α-Al<sub>2</sub>O<sub>3</sub>, gold at the aluminum position, 1 in 16 by DFT-r2SCAN => ΔE<sub>sub</sub> 10.93 eV
(010) RhCs<sub>4</sub>O<sub>4</sub> surface (C2/m), 9.9 Å film by DFT-PBEsol => electron affinity χ 3.22 eV
GaCo<sub>3</sub>, (100) slab, about 7 Å thick by DFT-r2SCAN => total magnetic moment per atom 1.29 μB/atom
InAuMg<sub>2</sub> (P4/mmm), neutral interstitial boron atom, 32-atom cell, from the pure elements by DFT-r2SCAN => formation energy 2.17 eV